CO-precovered (7.4 nm⁻²), Al-terminated RuAl(100) with adsorbed Ru(CO)<sub>4</sub>, 1.07 nm² surface supercell by rev-vdW-DF2 (remark: an adsorbed state may be short-lived) -> closest Ru(ads)–Al(surf) contact 2.80 angstrom, closest C(ads)–Al(surf) contact 2.11 angstrom, max. Ru-C bond length (adsorbate) 2.05 angstrom, max. C-O bond length (adsorbate) 1.18 angstrom